{"formula": "VSe4", "sg": "C2/c", "xc": "r²SCAN+rVV10", "one-dimensional r.m.s. amplitude of vibration of vanadium atoms at 0 K [angstrom]": 0.043, "one-dimensional r.m.s. amplitude of vibration of selenium atoms at 0 K [angstrom]": 0.047}
{"formula": "Tb3GaO6", "sg": "Cmc21", "case": "T = 600 K", "xc": "r²SCAN", "lattice contribution to the thermal conductivity along a within one grain of size 100 nm [W/m·K]": 2.1, "κL along b in a single 100 nm grain [W/m·K]": 2.0, "lattice thermal conductivity along the c axis within a single 100 nm grain [W/m·K]": 2.7}
{"formula": "hafnium disulphide (HfS2)", "sg": "R-3m", "xc": "HSE06 with spin–orbit coupling", "equilibrium electron-hole pair density of the undoped crystal at 900 K [cm⁻³]": 4.1e+15}
{"formula": "CsCr(CO3)2", "sg": "R-3", "xc": "r²SCAN+U", "upper limit of the phonon spectrum [1/cm]": 1545, "frequency of the uppermost LO branch as q → 0 [1/cm]": 1527, "average phonon frequency [1/cm]": 557, "TD derived from the average phonon frequency [K]": 1068, "width of the largest phonon bandgap [1/cm]": 265, "zero-point vibrational energy [meV/atom]": 103.5}